Calculations on Zn4Hg4S4Te3Se (P3m1) with MACE-MPA-0 (machine-learned potential) yield a formation energy from the elements of -0.38 eV per atom.
Calculations on PdNi (P-6m2, no. 187) with RPBE (remark: doubtful: it includes the strain energy of another functional's geometry) yield a formation energy from the elements of 0.08 eV per atom.
With MS2, we obtain for Ru3IrO8 (P2/m, no. 10) (remark: doubtful: it includes the strain energy of another functional's geometry) a formation energy from the elements of -1.13 eV per atom.
Calculations on CdInAlO4 (R3m, no. 160) with PBE+D3 (remark: doubtful: it includes the strain energy of another functional's geometry) yield a formation energy from the elements of -1.92 eV per atom.
With r2SCAN, we obtain for ordered Cd0.5Mg0.5S0.5Se0.5 (R3m, no. 160) (remark: doubtful: it includes the strain energy of another functional's geometry) a formation energy from the elements of -1.16 eV per atom.
With PET-OMAD-S (machine-learned potential), we obtain for ordered Cd0.25Zn0.75S0.5Te0.5 (Cmm2, no. 35) a formation energy from the elements of -0.53 eV per atom.
Calculations on Sn2ZnO3 (P21/m) with r2SCAN+D3(BJ) yield a formation energy from the elements of -1.33 eV per atom.
With LAK, we obtain for Na4SiO4 (tetrasodium silicate) (P-1, no. 2) (remark: doubtful: it includes the strain energy of another functional's geometry) a formation energy from the elements of -2.35 eV per atom. Experiment gives it a formation enthalpy of -503.5 kcal/mol (298 K).
With LDA, we obtain for HfSTe (P3m1) (remark: doubtful: it includes the strain energy of another functional's geometry) a formation energy from the elements of -1.25 eV per atom.
With PBE, we obtain for ordered Ge0.9Si0.1 (R3m, no. 160) a formation energy from the elements of 0.01 eV per atom.
With PBEsol, we obtain for ZrGeO4 (zirconium orthogermanate) (C2/m, no. 12) a formation energy from the elements of -2.52 eV per atom.
Calculations on YMnSi (P4/nmm, no. 129) with PBEsol yield a formation energy from the elements of -0.62 eV per atom.
Calculations on ordered Hf0.25Zr0.5Ti0.25N (R3m, no. 160) with PBE yield a formation energy from the elements of -1.73 eV per atom.
With rVV10, we obtain for ordered W0.5Mo0.5S2 (Pmma, no. 51) (remark: doubtful: it includes the strain energy of another functional's geometry) a formation energy from the elements of -0.92 eV per atom.
Calculations on LaScNb2O8 (I-4, no. 82) with vdW-DF yield a formation energy from the elements of -3.27 eV per atom.
Calculations on PbSnI6 (R3, no. 146) with r2SCAN+rVV10 (remark: doubtful: it includes the strain energy of another functional's geometry) yield a formation energy from the elements of -0.79 eV per atom.